Computed values

Calculations on HfFeIrZn (space group F-43m) (same cell size and shape as TiFeIrZn) with DFT-PBEsol (remark: without LO-TO splitting) yield a top optical phonon of 242 cm⁻¹.

With hybrid DFT (HSE06), we obtain for MgZnCdSnSe4 (space group I-4) a calculated band gap of 1.68 eV.

Calculations on La2PdCuGe2 (space group P-6m2) (same cell size and shape as La2NiCuGe2) with DFT (LDA) yield a density of states within about 0.2 eV of the Fermi level of 0.460 states/eV per atom.

Calculations on MnAu2 (space group Immm) with hybrid DFT (HSE06) yield an energy of formation of -0.34 eV per atom.

With r2SCAN+D3(BJ), we obtain for InBiO4 (space group Cmmm) (-1.5% biaxial strain in the (001) plane) a volume of 13.0 Å³ per atom.

Calculations on MgZr3As (space group Pm-3m) with PBEsol+SOC yield a calculated band gap of 0.00 eV.

With DFT-PBEsol, we obtain for Ag4Cd (space group Immm) (same cell size and shape as Ag4Zn) a lowest optical phonon at the zone centre (negative if imaginary) of 66.01 cm⁻¹.

With DFT-PBEsol, we obtain for CaMg5La4 (space group P2/m) an energy of formation of 0.02 eV per atom.

With DFT-PBEsol, we obtain for Cu2ZnSiSe2Te2 (space group Fmm2) (-2% [001] uniaxial strain) a volume of 23.2 Å³ per atom.

With HISS, we obtain for CaZnW2O8 (space group I-4) (remark: doubtful: the cell and its end members may not have kept one structure) an energy of mixing from CaWO4 and ZnWO4 in the I41/a structure of 35.65 meV/atom.

With DFT (r2SCAN), we obtain for ordered Zr0.5Ti0.5Zn2 (space group F-43m) a density of states within about 0.2 eV of the Fermi level of 0.383 states/eV per atom, a spin polarisation near the Fermi level of 11.61 % and a largest spin moment on one atom of 1.522 μB.

Experimentally, unstrained HfO2 (monoclinic, P21/c) has a band gap of 5.7 eV. With DFT (r2SCAN), we obtain for monoclinic HfO2 (space group P21/c) (-2% biaxial strain in the (010) plane) a calculated band gap of 4.69 eV.